Computed values

Within LAK on r2SCAN geometries, an O atom (bonded to 1 Ga and 2 Zn; 2.76 Å from the defect) at interstitial H (charge +1; as a hydroxyl; nearest metals In at 2.6 Å, In at 2.7 Å, Ga at 3.0 Å, Ga at 3.0 Å and Zn at 3.4 Å) in glassy InGaZnO₄ (remark: such values missed their lab check; a learned potential made the glass) is found to have a nuclear quadrupole coupling constant C_Q of ¹⁷O of 5.58 MHz.